Simulation summary

compound, symmetry, system, method, remark, work function [eV]
monoclinic CuRhSe₄, P2/m, "(100) face, 9.6 Å thick film", DFT (PBEsol), -, 5.61
rhombohedral Cu₂PdSc₄Mg, R3̄m, "(112̄0) face, 4.7 Å thick film", DFT (PBEsol), -, 3.57
tetragonal Cu₂Pd, I4/mmm, "(001) face, 4.5 Å thick film", TM, doubtful, 4.55
Ti2Co2Cu, P4/mbm, "(100) surface, 6.7 Å film", r2SCAN meta-GGA, -, 3.71
tetragonal Zn₂La₃Sr, P4/mmm, "(101) face, 7.2 Å thick film", HSEsol, -, 2.89
monoclinic SrN, C2/m, "(001) face, 6.6 Å thick film", BEEF-vdW, -, 2.23
Ni3CuSn3, Cm, "(010) surface, 8.1 Å film", DFT-LDA, -, 4.69
CuIn2Sb2, P21/c, "(001) surface, 5.6 Å film", r2SCAN+D4+SOC, -, 4.04
hexagonal AlNiYb, P6̄2m, "(101̄0) face, 17.1 Å thick film", HSEsol, -, 2.78
orthorhombic Ni₅As₂, Ibam, "(110) face, 10.3 Å thick film", DFT-LDA, -, 4.72
YScIrZn, -, "(110) film, about 10 Å thick", BEEF-vdW, -, 3.51
monoclinic GeSeTe, C2/m, "free-standing 2D crystal, 1 layer thick", DFT-LDA, -, 4.94
Zr2S3, R-3, "(11-20) surface, 9.2 Å film", HISS, -, 4.66
tetragonal Ni₄Co, I4/m, "(110) face, 7.8 Å thick film", r2SCAN meta-GGA, -, 4.40
tetragonal AlGaAu₂Ba, I4̄m2, "(100) face, 6.7 Å thick film", DFT (PBEsol), doubtful, 3.36
MgHf2Ir3, P4/mmm, "(101) surface, 15.0 Å film", r2SCAN meta-GGA, -, 3.63
TaNbGe4, C2/m, "(010) surface, 10.1 Å film", DFT (PBEsol), -, 4.53
rhombohedral SnPd₄Y₂, R3̄m, "(101̄1) face, 3.9 Å thick film", TM, -, 3.98
rhombohedral CuAg₃, R3̄m, "(112̄0) face, 12.7 Å thick film", r2SCAN+SOC, -, 4.07
cubic Al₁₂Si, Im3̄, "(001) face, 3.8 Å thick film", r2SCAN meta-GGA, -, 3.99
hexagonal RhIrTa, P6₃/mmc, "(101̄0) face, 15.2 Å thick film", r2SCAN meta-GGA, -, 3.91
tetragonal Ni₄CoSi₁₀, I4/m, "(101) face, 9.1 Å thick film", OFR2, -, 4.89
NaFeP, P4/nmm, "(101) surface, 13.1 Å film", DFT (PBEsol), -, 4.08
hexagonal InVTiC, P6₃mc, "(112̄0) face, 7.6 Å thick film", DFT (PBEsol), -, 3.72
Co2PdNi, P-6m2, "(11-20) surface, 6.4 Å film", HSE06 hybrid DFT, -, 4.21
trigonal Ag₃LaSb₂, P3̄m1, "(101̄0) face, 8.0 Å thick film", r2SCAN meta-GGA, -, 4.22
rhombohedral Pt₂V₃Nb₃, R32, "(101̄0) face, 4.0 Å thick film", r2SCAN meta-GGA, -, 3.84
monoclinic FeTlS₂, C2/m, "(100) face, 15.1 Å thick film", r2SCAN+rVV10, not the ground state; doubtful, 4.09
MgLa2Co2, C2/m, "(010) surface, 11.4 Å film", r2SCAN meta-GGA, -, 3.33
Ga₂Ni₂Sr, -, "(001)-oriented film, about 9 Å thick, orientation given in the ordered crystal's axes, with platinum in place of the outermost nickel", DFT (PBEsol), -, 3.98
tetragonal RuTa₂, P4/mmm, "(110) face, 9.0 Å thick film", HISS+SOC, -, 4.67
tetragonal CuAg₉, P4/mmm, "(101) face, 8.5 Å thick film", DFT (PBEsol), -, 4.33